formula, space group, system, method, remark, result
WZr2SnS8, #156, -, GFN1-xTB (tight binding), doubtful: it relaxed to a cell whose proportions differ from the given one's by over 8%, volume 19 Å³/atom
Ti4LaCa2NaO12, #111, -, SevenNet-0 (machine-learned potential), without LO-TO splitting, highest zone-center phonon 785 cm-1
ordered InSe0.75S0.25, #156, P3m1 order with 0% unlike pairs, HSE06, -, calculated band gap 1.2 eV
FeSi (iron monosilicide), #198, on the lattice of OsSi, PBEsol, -, mean distance to the nearest neighbour 2.349 Å; mean distance from the Fe site to its 4 nearest neighbours 2.413 Å